Computed values

## TaMn₂Ga (space group No. 225), titanium replacing tantalum, 1 of 8 replaced
DFT-PBEsol results
substitutional energy: -0.26 eV

## Ni₇Cu₂ (space group No. 162), (11-20)-oriented surface, 6.4 Å slab
DFT (LDA) results
remark: doubtful: it includes the strain energy of another functional's geometry
specific surface energy: 2.73 J/m2

## Cs₂CdSbH (space group No. 11)
DFT-HSE06 results
theoretical band gap Eg: 2.08 eV

## Ca₂Sc₂Sb₂P (space group No. 139), (100)-oriented surface, 12.1 Å slab
DFT-r2SCAN results
density of states within about 0.2 eV of the Fermi energy: 0.604 states/eV per atom